| Compound | System | Functional | Remark | Result |
|---|---|---|---|---|
| 4H-SiC | Moᵢ defect, 4H polytype, neutral | r2SCAN | - | nearest-neighbor Mo–Si distance (3 Si atoms) 2.20 Å; harmonic molybdenum–silicon stretch constant for the 3 closest silicon atoms 17.5 eV/Å²; nearest-neighbor Mo–C distance (3 C atoms) 2.21 Å; harmonic molybdenum–carbon stretch constant for the 3 closest carbon atoms 14.1 eV/Å²; Mo–C distance (4th to 6th nearest C atoms) 2.32 Å; bond-stretching force constant k between Mo and its 4th through 6th closest C atoms 6.7 eV/Å² |
| Si-I | Moᵢ defect, neutral | PBEsol | from a small supercell, whose images affect the defect strongly | nearest-neighbor Mo–Si distance (4 Si atoms) 2.45 Å; harmonic molybdenum–silicon stretch constant for the 4 closest silicon atoms 5.8 eV/Å²; Mo–Si distance (5th to 10th nearest Si atoms) 2.73 Å; bond-stretching force constant k between Mo and its 5th through 10th closest Si atoms 2.7 eV/Å² |